Q: What does r2SCAN with HSE06 band edges give for Al on Mg's site in Mg5ZnO6 (C2/m) (site 2a at 0 0 0)?
A: The transition level above valence band (+1/0) is 5.46 eV and the transition level below conduction band (+1/0) is 0.04 eV.

Q: What does r2SCAN+rVV10 with HSE06 band edges give for C on O's site in Bi6TeO12 (R-3) (site 18f at 0.04 0.17 0.88) (remark: further charges may be stable)?
A: The transition level above valence band (+2/+1) is 1.97 eV, the transition level below conduction band (+2/+1) is 1.55 eV, the transition level above valence band (+1/-2) is 2.00 eV and the transition level below conduction band (+1/-2) is 1.52 eV.

Q: What does r2SCAN+rVV10 with HSE06 band edges give for Sm at the K position (SmK) in cubic cesium potassium antimonide (remark: further charges may be stable; 4f levels left out)?
A: The transition level above valence band (+2/+1) is 1.24 eV and the transition level below conduction band (+2/+1) is 0.53 eV.

Q: What does DFT-HSE06 give for Se at the As position complexed with a vacancy on the As sublattice (SeAs–VAs) in zinc-blende gallium arsenide (F-43m, #216) (remark: the host may rearrange around Se_As–v_As(0); Se_As–v_As(-2) can rearrange into a lower defect; Se_As–v_As can rearrange into a lower defect)?
A: The transition level above valence band (0/-2) is 1.25 eV and the transition level below conduction band (0/-2) is 0.10 eV.

Q: What does r2SCAN+rVV10 with HSE06 band edges give for H at an interstitial site (H_i) in orthorhombic Ba2MgBiSb (Cmc2_1, #36)?
A: The transition level above valence band (+1/-1) is 0.42 eV and the transition level below conduction band (+1/-1) is 0.77 eV.

Q: What does r2SCAN with HSE06 band edges give for a vacancy on the O sublattice (VO) in trigonal barium antimonate (BaSb2O6) (P-31m, #162)?
A: The transition level above valence band (+2/+1) is 2.55 eV, the transition level below conduction band (+2/+1) is 2.27 eV, the transition level above valence band (+1/0) is 2.67 eV, the transition level below conduction band (+1/0) is 2.16 eV, the transition level above valence band (0/-1) is 4.45 eV and the transition level below conduction band (0/-1) is 0.38 eV.

Task: estimate the DFT-HSE06 result for Cu at the Mg position (CuMg) in tetragonal K2MgH4 (I4/mmm, #139) (remark: further charges may be stable).
Answer: transition level above valence band (0/-1) 2.70 eV and transition level below conduction band (0/-1) 1.81 eV

Q: What does DFT-HSE06 give for Ga at the Al position (GaAl) in α-aluminum oxide (remark: some electrons of Ga_Al(-2) may be the host's own)?
A: The transition level above valence band (0/-2) is 7.50 eV and the transition level below conduction band (0/-2) is 0.61 eV.

Task: estimate the r2SCAN with HSE06 band edges result for a vacancy on the Ti sublattice (VTi) in monoclinic bismuth tetratitanate (Bi2Ti4O11) (C2/m, #12) (Wyckoff 4i, at 0.12 0 0.53 in direct coordinates) (remark: By its imaginary polar vibration the perfect crystal would distort at 0 K, and these numbers are for the undistorted form).
Answer: transition level above valence band (+2/+1) 0.86 eV, transition level below conduction band (+2/+1) 2.67 eV, transition level above valence band (+1/0) 0.92 eV, transition level below conduction band (+1/0) 2.61 eV, transition level above valence band (0/-4) 1.12 eV and transition level below conduction band (0/-4) 2.40 eV

Q: What does r2SCAN with HSE06 band edges give for a vacancy on the S sublattice (VS) in rhombohedral CdGaPS (R3m, #160)?
A: The transition level above valence band (+2/0) is 0.49 eV and the transition level below conduction band (+2/0) is 1.64 eV.

Q: What does r2SCAN with HSE06 band edges give for Sb at the Te position (SbTe) in rhombohedral Ba4Nb2TeO12 (R3m, #160)?
A: The transition level above valence band (0/-1) is 1.16 eV and the transition level below conduction band (0/-1) is 3.27 eV.

Q: What does DFT-HSE06 give for In at the Cd position (InCd) in tetragonal Cd2GeSiP4 (I-4, #82) (at (0, 0, 0), Wyckoff 2a)?
A: The transition level above valence band (+1/0) is 2.05 eV and the transition level below conduction band (+1/0) is 0.03 eV.

Task: estimate the r2SCAN+rVV10 with HSE06 band edges result for an As-on-Se antisite (AsSe) in rhombohedral HgIn4As4Se (R3m, #160).
Answer: transition level above valence band (0/-1) 0.03 eV and transition level below conduction band (0/-1) 0.27 eV

Task: estimate the r2SCAN with HSE06 band edges result for Zr at the Y position (ZrY) in orthorhombic yttrium tungstate.
Answer: transition level above valence band (+1/0) 5.08 eV, transition level below conduction band (+1/0) 1.08 eV, transition level above valence band (0/-1) 5.70 eV and transition level below conduction band (0/-1) 0.46 eV

Task: estimate the r2SCAN with HSE06 band edges result for C at the N position (CN) in monoclinic La5O2NS4 (C2/m, #12) (remark: further charges may be stable).
Answer: transition level above valence band (+3/+2) 1.23 eV, transition level below conduction band (+3/+2) 1.04 eV, transition level above valence band (+2/+1) 1.47 eV, transition level below conduction band (+2/+1) 0.80 eV, transition level above valence band (+1/-1) 1.61 eV and transition level below conduction band (+1/-1) 0.66 eV

Task: estimate the r2SCAN with HSE06 band edges result for Li at an interstitial site (Li_i) in cubic magnesium silicide.
Answer: transition level above valence band (+1/0) 0.55 eV and transition level below conduction band (+1/0) 0.01 eV

Q: What does DFT-r2SCAN give for a vacancy on the O sublattice (VO) in hafnon (hafnium silicate)?
A: The transition level above valence band (+2/0) is 2.45 eV and the transition level above valence band (0/-2) is 5.48 eV.

Task: estimate the DFT-HSE06 result for a vacancy on the N sublattice (VN) in triclinic C9H10N4S2 (P-1, #2) (Wyckoff 2i, at 0.39 0.29 0.87 in direct coordinates).
Answer: transition level above valence band (+1/0) 0.94 eV, transition level below conduction band (+1/0) 3.27 eV, transition level above valence band (0/-1) 1.51 eV and transition level below conduction band (0/-1) 2.70 eV

Task: estimate the DD-RSH-CAM result for Tm at the Zn position (TmZn) in cubic ZnRh2Se4 (Fd-3m, #227) (remark: further charges may be stable; 4f levels left out).
Answer: transition level above valence band (+1/0) 1.34 eV and transition level below conduction band (+1/0) 0.02 eV

Q: What does DFT-HSE06 give for interstitial H in Ag2Ga2TeS3 (C2)?
A: The transition level above valence band (+1/-1) is 1.59 eV and the transition level below conduction band (+1/-1) is 0.33 eV.

Task: estimate the DFT-HSE06 result for Zn on In's site in In(SeO3)(OH) (P-1) (site 2i at 0.31 0.69 0.49) (remark: further charges may be stable).
Answer: transition level above valence band (+2/+1) 0.48 eV, transition level below conduction band (+2/+1) 4.69 eV, transition level above valence band (+1/-1) 1.10 eV and transition level below conduction band (+1/-1) 4.07 eV

Q: What does r2SCAN with HSE06 band edges give for H at an interstitial site (H_i) in monoclinic Ba2Cu2Cd2S5 (C2/m, #12)?
A: The transition level above valence band (+1/0) is 1.03 eV, the transition level below conduction band (+1/0) is 1.16 eV, the transition level above valence band (0/-1) is 1.07 eV and the transition level below conduction band (0/-1) is 1.13 eV.

Q: What does DFT-HSE06 give for Cu vacancy in MgCuP (Pnma)?
A: The transition level above valence band (0/-1) is 0.01 eV and the transition level below conduction band (0/-1) is 0.48 eV.

Q: What does r2SCAN with HSE06 band edges give for Nd at the Hg position (NdHg) in wurtz-stannite Cu2HgSiSe4 (remark: 4f levels left out)?
A: The transition level above valence band (+1/0) is 1.04 eV and the transition level below conduction band (+1/0) is 0.01 eV.